PBE+D3(BJ) run on epsilon-InSe [P-6m2], sheet, 2 layers finished: mean electron mass = 0.15 m_e
PBE+D3 run on monoclinic In3Sb3SeS8 [No. 8] finished: mean electron mass = 0.33 m_e
r²SCAN+D3(BJ) run on orthorhombic WMoSe4 [No. 51], nanosheet, thickness 1 layer finished: mean electron mass = 0.43 m_e
DFT (PBE) run on monoclinic Li3Ga2AlO6 [No. 12] finished: mean electron mass = 0.47 m_e
DFT (PBEsol) run on stishovite (SiO2) [P42/mnm] finished: mean electron mass = 0.43 m_e; vs experiment: SiO2 (amorphous): electron mass = 0.5 m_e (film, tunnelling effective mass, thermally grown thin oxide, Fowler-Nordheim tunnelling)
DFT (PBEsol) run on MgIn2TiN4 [P-6m2] finished: mean electron mass = 0.81 m_e
r²SCAN+D3(BJ)-ATM run on cubic La3YAl4O12 [No. 229] finished: mean electron mass = 0.54 m_e
rev-vdW-DF2 run on MoSeTe [P63mc] finished: mean electron mass = 0.52 m_e
DFT (PBE) run on monoclinic ScGaO3 [No. 12] finished: mean electron mass = 0.43 m_e
DFT (PBEsol) run on rhombohedral In2AlGaO6 [No. 146] finished: mean electron mass = 0.23 m_e
r²SCAN+D4 run on monoclinic GaAl4As5 [No. 8] (remark: doubtful) finished: mean electron mass = 0.33 m_e
PBE+D3(BJ) run on cubic Be4TeSe3 [No. 215] finished: mean electron mass = 0.32 m_e
PW91 run on orthorhombic Al2In2P2AsSb [No. 25] finished: mean electron mass = 0.07 m_e
DFT (PBEsol) run on monoclinic La2SeO6 [No. 15] finished: mean electron mass = 0.67 m_e
DFT (PBEsol) run on orthorhombic Na3LiBr2Cl2 [No. 35] finished: mean electron mass = 0.54 m_e
DFT (PBE) run on rhombohedral Zn2AlCr3S8 [No. 166] finished: mean electron mass = 0.32 m_e